DFT results

Q: What does DFT-PBEsol give for CdZnH2F2 in Cmmm?
A: The effective mass of electrons is 0.33 m_e.

Task: estimate the DFT-r2SCAN result for Zn4SiGe3N8 in P1 (+2.4% uniaxial strain along [010], other dimensions held).
Answer: effective mass of electrons 0.23 m_e

Task: estimate the GLLB-SC result for WZrO₅ in Pm (-1% biaxial strain in the (001) plane) (remark: doubtful).
Answer: effective mass of electrons 0.89 m_e

Q: What does DFT-PBEsol give for SnZrPb₂O₆ in Pmm2?
A: The effective mass of electrons is 0.34 m_e.